orthorhombic Ga3AlAs3Sb (space group Pmm2) by PBEsol -> G_Hill 38.74 GPa, Young's modulus E in the Hill approximation 96.95 GPa
monoclinic ScYAlN3 (space group Cc) by PBE -> G_Hill 52.66 GPa, Young's modulus E in the Hill approximation 140.4 GPa, highest zone-center phonon frequency of the computed cell 685.5 cm⁻¹
SnSiGe2 (space group P-4m2) by LDA -> G_Hill 46.88 GPa, Young's modulus E in the Hill approximation 114.6 GPa, ΔE_mix vs. F-43m SnGe and F-43m SiGe 39.51 meV atom⁻¹
rhombohedral Li4TaBiNb2O12 (space group R3) by PBEsol -> G_Hill 77.73 GPa, Young's modulus E in the Hill approximation 191.3 GPa, second-order elastic constant C11 208.9 GPa, second-order elastic constant C12 55.60 GPa, second-order elastic constant C13 74.95 GPa, second-order elastic constant C33 241.2 GPa
monoclinic Sc2GeSiO7 (space group Cm) by SevenNet-0 (machine-learned potential) -> G_Hill 57.34 GPa, Young's modulus E in the Hill approximation 151.7 GPa, highest zone-center phonon frequency of the computed cell 1040 cm⁻¹, Hill-averaged Poisson ratio 0.323, polycrystalline longitudinal sound velocity 7.694 km s⁻¹, isotropic aggregate VS 3.935 km s⁻¹
orthorhombic ordered W0.5Mo0.5Si2 (space group Cmmm) by SevenNet-l3i5 (machine-learned potential) -> G_Hill 99.25 GPa, Young's modulus E in the Hill approximation 257.9 GPa, Hill-averaged Poisson ratio 0.299, polycrystalline longitudinal sound velocity 6.594 km s⁻¹, isotropic aggregate VS 3.530 km s⁻¹, ΘD (elastic) 491.4 K
triclinic Sn5Pb3S2Se2Te4 (space group P1) by MACE-MPA-0 (machine-learned potential) -> G_Hill 14.81 GPa, Young's modulus E in the Hill approximation 38.16 GPa, highest zone-center phonon frequency of the computed cell 167.8 cm⁻¹, ΔE_mix vs. C2/m Pb4SSeTe2 and C2/m Sn4SSeTe2 1.828 meV atom⁻¹, Hill-averaged Poisson ratio 0.288, polycrystalline longitudinal sound velocity 2.761 km s⁻¹
tetragonal ordered W0.5Mo0.5N (space group I4mm) by PET-OMat-S (machine-learned potential) -> G_Hill 111.1 GPa, Young's modulus E in the Hill approximation 286.5 GPa, second-order elastic constant C11 527.1 GPa, second-order elastic constant C12 220.4 GPa, second-order elastic constant C13 130.4 GPa, second-order elastic constant C33 235.3 GPa